## PtSe4 in P2_1/c, free-standing 2D crystal, 2 layers
TM results
density of states within about 0.2 eV of the Fermi energy: 0.331 states/eV per atom

## CaRuP, (100) film, about 12 Å thick (on the ordered crystal's own axes)
HSE06 results
density of states within about 0.2 eV of the Fermi energy: 0.518 states/eV per atom

## LaNiGe (11-20) in P6_3/mmc, 6.2 Å film
r2SCAN results
density of states within about 0.2 eV of the Fermi energy: 1.110 states/eV per atom

## BaMgAuGa2 in Imm2
r2SCAN results
density of states within about 0.2 eV of the Fermi energy: 0.450 states/eV per atom

## Mg4Pt2PdAu in R-3m
HSE06 results
density of states within about 0.2 eV of the Fermi energy: 0.309 states/eV per atom

## Ru2CuAl3 (110) in P4/mmm, 8.6 Å film
r2SCAN results
density of states within about 0.2 eV of the Fermi energy: 0.446 states/eV per atom

## Ga3Bi (10-10) in P6_3/mmc, 5.7 Å film
r2SCAN results
remark: doubtful
density of states within about 0.2 eV of the Fermi energy: 0.378 states/eV per atom

## Mg3ZnAl3Ge2 in P-62m
r²SCAN-L results
density of states within about 0.2 eV of the Fermi energy: 0.232 states/eV per atom

## Hf4TiN4 (001) in I4/m, 6.8 Å film
PBEsol results
density of states within about 0.2 eV of the Fermi energy: 0.422 states/eV per atom

## Nb2O2F3 (001) in C2/c, 5.4 Å film
r2SCAN results
density of states within about 0.2 eV of the Fermi energy: 0.345 states/eV per atom

## GdLa2O3 in P-3m1, (10-10) surface, 12.2 Å film
HSE06 results
density of states within about 0.2 eV of the Fermi energy: 0.323 states/eV per atom
spin polarization near the Fermi level: -5.50 %

## MgScHfFe in P4mm
r2SCAN results
density of states within about 0.2 eV of the Fermi energy: 0.674 states/eV per atom
average electron speed at the Fermi level: 3.800 10⁵ m/s

## PdCuSn (001) in I4/mmm, 6.8 Å film
HSEsol results
remark: doubtful
density of states within about 0.2 eV of the Fermi energy: 0.392 states/eV per atom

## Mn3Fe4Co2Ni in Pmmm
r2SCAN results
density of states within about 0.2 eV of the Fermi energy: 0.814 states/eV per atom
spin polarization near the Fermi level: -40.73 %
maximum local spin moment: 3.185 Bohr magnetons

## BaCu in R-3m
HSE06 results
density of states within about 0.2 eV of the Fermi energy: 0.515 states/eV per atom
average electron speed at the Fermi level: 4.205 10⁵ m/s

## ZrRh5In4 in P4/mmm
PBEsol results
density of states within about 0.2 eV of the Fermi energy: 0.450 states/eV per atom

## Mo4Rh5Zn (101) in P4/mmm, 10.8 Å film
HISS results
density of states within about 0.2 eV of the Fermi energy: 0.500 states/eV per atom

## Sc3Ir2Zn in P4/mmm, (101) surface, 9.1 Å film
PBEsol results
remark: doubtful
density of states within about 0.2 eV of the Fermi energy: 0.799 states/eV per atom

## La4PdNi in P4/mcc, (101) surface, 4.7 Å film
WC results
density of states within about 0.2 eV of the Fermi energy: 1.387 states/eV per atom

## Zr4NiGe in I422
LDA results
density of states within about 0.2 eV of the Fermi energy: 1.172 states/eV per atom

## NbO2 (100) in P-1, 8.3 Å film
PBEsol results
density of states within about 0.2 eV of the Fermi energy: 0.308 states/eV per atom

## Co8Al in I4/mmm, (001) surface, 7.0 Å film
PBEsol results
density of states within about 0.2 eV of the Fermi energy: 1.124 states/eV per atom
spin polarization near the Fermi level: -67.37 %
maximum local spin moment: 1.747 Bohr magnetons

## HfIrSn (110) in F-43m, 6.7 Å film
r2SCAN results
density of states within about 0.2 eV of the Fermi energy: 0.986 states/eV per atom

## BaBi3 in Pm-3m
r2SCAN results
density of states within about 0.2 eV of the Fermi energy: 0.602 states/eV per atom

## Ti3Au4Al in I4/mmm
HSE06 results
density of states within about 0.2 eV of the Fermi energy: 0.388 states/eV per atom
spin polarization near the Fermi level: 8.18 %
maximum local spin moment: 0.940 Bohr magnetons

## MnRhCoZn in F-43m
LDA results
density of states within about 0.2 eV of the Fermi energy: 1.029 states/eV per atom
average electron speed at the Fermi level: 1.627 10⁵ m/s
spin polarization near the Fermi level: 77.24 %
maximum local spin moment: 2.601 Bohr magnetons

## Ag7Cu2 in P-1, (010) surface, 9.6 Å film
LDA results
remark: doubtful
density of states within about 0.2 eV of the Fermi energy: 0.328 states/eV per atom

## D019 Ti3Sn (10-11) in P6_3/mmc, 10.3 Å film
HSE06 results
density of states within about 0.2 eV of the Fermi energy: 0.703 states/eV per atom

## Sb2CrS6 in C2/m, free-standing 2D crystal, 2 layers
LDA results
density of states within about 0.2 eV of the Fermi energy: 0.334 states/eV per atom
spin polarization near the Fermi level: -38.92 %
maximum local spin moment: 2.456 Bohr magnetons

## MnCu3Al4 (110) in P4/mmm, 8.2 Å film
HISS results
density of states within about 0.2 eV of the Fermi energy: 0.194 states/eV per atom
spin polarization near the Fermi level: -26.59 %
maximum local spin moment: 4.262 Bohr magnetons

## Ti2VCN2 in I4/mmm
PBEsol results
density of states within about 0.2 eV of the Fermi energy: 0.399 states/eV per atom
VRH shear modulus G: 206.9 GPa
Young's modulus (Voigt–Reuss–Hill average): 505.8 GPa
single-crystal elastic constant C11: 598.5 GPa
single-crystal elastic constant C12: 226.7 GPa
single-crystal elastic constant C13: 124.5 GPa

## SnGeSi in Imma
r2SCAN results
density of states within about 0.2 eV of the Fermi energy: 0.027 states/eV per atom